Simulation summary

cation–anion co-doped tetragonal HfO2 (P42/nmc) with Sc on 12.5% of cation sites and F on 6.25% of anion sites, fully relaxed, single Hf28Sc4O60F4 SQS / LDA (remark: the same calculation in r2SCAN+rVV10 missed its lab check; the tetragonal cell is distorted, and is tetragonal only on average) / energy relative to the polar Pca21 phase: 39.8 meV per formula unit
layered hexagonal (held flat) GaN with Sc on 41.7% of the cation sites, with the dopants confined to every second basal plane, stress-free, Ga28Sc20N48 cell / r²SCAN (remark: not checked against measurements) / energy relative to the wurtzite phase: 166.5 meV per formula unit
amorphous ZrO2 capacitor with TiN(001) electrodes and 5.2 excess O atoms per nm², added O atom (bonded to 2 Ti at 1.86 to 2.08 Å and 1 Zr at 1.99 Å; 1.7 Å into the amorphous ZrO2 from the electrode's outer plane) at interstitial O (1.7 Å into the amorphous ZrO2 from the electrode's outer plane) in a stack / r2SCAN ΔSCF (remark: atoms' shifts narrowly missed their lab check; one small model of the interface; includes a wider rearrangement of the stack; atoms move off their sites; the shift's zero is unsure by a few tenths of an eV) / core-level O 1s binding-energy shift (relative to the mean line 3 to 5.5 Å from the metal in the amorphous ZrO2 without the defect): -0.40 eV
gaseous WO2Me2⁻, doublet, anion of: dimethyldioxotungsten / ωB97X-D3(BJ) / W-O distance (center to ligand): 1.748 Å / W-C distance (center to ligand): 2.180 Å / C-W-C angle: 87 degrees / C-W-O angle: 111 degrees / O-W-O angle: 121 degrees
α-cristobalite SiO2 (101) with silanol number αOH = 4.9 nm⁻² (single silanols), C atom (in C7H12HfNS; bonded to 3 H and N; one of 2 alike) of the adsorbed product of the step O-Hf(C5H5)(NMe2)2* + H2S → O-Hf(C5H5)(NMe2)(SH)* + HNMe2 (earlier: HfCp(NMe2)3 binds at O-H and loses NMe2 as HNMe2), areal coverage of 0.61 per square nanometer / r2SCAN ΔSCF on r2SCAN+rVV10 geometries (remark: not checked against measurements; the product may have lower forms) / core-level C 1s binding-energy shift (relative to C bonded to 3 H and N in gaseous HfCp(NMe2)3): 0.28 eV / initial-state part of the C 1s shift (relative to C bonded to 3 H and N in gaseous HfCp(NMe2)3): 0.70 eV / final-state (screening) part of the C 1s shift (relative to C bonded to 3 H and N in gaseous HfCp(NMe2)3): -0.42 eV
rutile GeO2 [P42/mnm], Al on Ge's site next to interstitial H, charge 0, atom: O with 2 Ge at 1.86 to 1.87 Å and 1 Al at 1.88 Å, 1.9 Å from the defect / PBEsol ΔSCF on r2SCAN geometries (remark: such values missed their lab check) / core-level O 1s binding-energy shift (relative to the perfect crystal): -0.39 eV
the gas-phase dissociative electron attachment e⁻ + Ga(iPr) → Ga + iPr⁻ / r2SCAN-D4//ωB97X-D3(BJ) (remark: not checked against measurements) / thermochemical threshold energy at 0 K: 2.43 eV
SiCl3I* → SiCl3* + I* on C49 TiSi2(021) (Si-terminated, a < c < b setting) / RPBE//rev-vdW-DF2 / energy of the transition state relative to the gas-phase reactant: 0.64 eV
anatase-phase TiO2 with 2 Nd substituted for Ti and 1 O atom removed in a cell of 12 formula units, most stable configuration found, cell and ions fully relaxed, P1 symmetry, ideal anatase axes (a ≤ b), single-domain response at fixed strain, T = 0 K / LDA (remark: the same calculation in r2SCAN+rVV10 missed its lab check; the anatase cell is partly reconstructed) / mean static permittivity: 24.2 / static permittivity along a: 27.1 / static permittivity along b: 24.7 / static permittivity along c: 20.7
monoclinic ZrO2, Zr interstitial, charge +3, spin 1/2, about C1 symmetry, nucleus: Zr with 7 O at 2.03 to 2.38 Å and 1 Zr at 2.57 Å, part of the defect and with the most spin / r2SCAN on HSE06 geometries (remark: not checked against measurements) / quadrupole coupling eQVzz/h of ⁹¹Zr: -70.7 MHz
pair of neutral Si and Lu atoms in vacuum, projectile: Si, target: Lu at rest, energy: lab frame, scattering: classical, potential: repulsive part, state: lowest found / scalar-relativistic r2SCAN (remark: not checked against measurements) / nuclear stopping cross section (at 116 eV): 108 eV Å² / nuclear stopping cross section (at 348 eV): 197 eV Å² / nuclear stopping cross section (at 1161 eV): 337 eV Å² / nuclear stopping cross section (at 3482 eV): 514 eV Å²
Zr in place of Hf at the 180° domain wall on (110) in polar orthorhombic (Pca21) Hf0.5Zr0.5O2, with the tetragonal pattern reversed and the polar layers in register, cations ordered in planes that alternate along c, charge 0, defect at (0, 0, 0) of the non-polar parent's cell, one defect per 74 Å² of wall, wall moving with oxygen crossing the cation plane / LDA on r2SCAN+rVV10 geometries (remark: not checked against measurements; depends on the cell's width) / barrier for the wall to step through the defect (easier direction): 0.210 eV / barrier for the wall to step through the defect (harder direction): 0.210 eV / highest overall climb for the wall to pass the defect (easier direction): 0.258 eV / highest overall climb for the wall to pass the defect (harder direction): 0.259 eV / barrier for the same area of wall without the defect: 0.257 eV